According to AM05, a neutral Sn vacancy in SnGe5Se5Te (P3m1) (48-atom cell, from the pure elements) (remark: doubtful: it includes the strain energy of another functional's geometry) has a formation energy of 0.52 eV.
According to r2SCAN+D3(BJ), Sr₃Ag₈In₃ (C2/m) has a density of states within about 0.4 eV of the Fermi level of 0.429 states/eV per atom.
According to DFT-PBEsol, a S atom occupying a N lattice site (site 2 of 3) in YWN₃ (Pm) (sublattice concentration 1/21) has a substitution energy of 0.22 eV.
According to r2SCAN+D3(BJ), a neutral Mo vacancy (site 1 of 5) in WMo5Ir4Pt2 (Pmm2) (48-atom cell) has a density of states within about 0.4 eV of the Fermi level of 0.675 states/eV per atom.
At the rev-vdW-DF2 level, Cd substituting for Nb in D022 NbPd3 (I4/mmm) (1 in 9) (remark: doubtful: it includes the strain energy of another functional's geometry) shows a substitution energy of 0.66 eV.
According to DFT-PBEsol, the Sn₄SbAs₂(101) surface (I4̄2m) (slab thickness = 15.7 Å) has a calculated band gap of 0.00 eV.
According to DFT (r2SCAN), the (110) surface of Hf5Pd3 (P4/mmm) (6.9 Å film) has a work function of 3.82 eV.
According to hybrid DFT (HSE06), Ba₆Au₃Sb₂As (Immm) has a formation energy of -1.04 eV per atom.
According to PBEsol+DMFT, Mg₂ZnNiO₄ (Pm) has a largest lasting moment of a d shell in the paramagnet of 1.904 μB and a largest instantaneous moment of a d shell of 1.930 μB.
According to PET-OMat-S (machine-learned potential), the Cu₂MnSiS₄(100) surface (I4̄2m) (slab thickness = 7.9 Å) has a surface energy of 0.87 J/m².
According to HSE03, a thin (112̄0)-oriented layer of Mg₂PbS₃ (film thickness ~8 Å, plane indexed on the ordered lattice, Sn replacing the outermost Pb atoms) has a calculated smallest direct gap of 2.080 eV.
At the hybrid DFT (HSE06) level, a thin (0001)-oriented layer of MgAg₃ (approximately 7 Å thick, with Cu on the outermost Ag sites) (remark: doubtful) shows a density of states within about 0.2 eV of the Fermi level of 0.547 states/eV per atom.
According to DFT-PBEsol, an Ag atom occupying a Mg lattice site (next to 3 Mg, 3 Sn and 8 Y) in Mg₃Y₄Sn (R3̄m) (sublattice concentration 1/12) has a substitution energy of -0.32 eV.
At the DFT (r2SCAN) level, a N atom occupying an O lattice site (site 2 of 8) in HfTi₂VO₈ (Cm) (sublattice concentration 1/32) shows a lattice constant a of 12.35 Å, a lattice constant b of 3.812 Å, a lattice constant c of 6.608 Å, a mean distance from the doped site to its 3 nearest neighbours of 1.955 Å and a change in volume per atom of 0.013 %.
According to DFT (LDA), the (001) surface of Au3Ag2In2 (C2/m) (12.9 Å film) has a density of states within about 0.2 eV of the Fermi level of 0.308 states/eV per atom.
At the PET-OMAD-S (machine-learned potential) level, the Ca₅PdAg₄(110) surface (P4/mmm) (slab thickness = 10.2 Å) shows a surface energy of 0.59 J/m².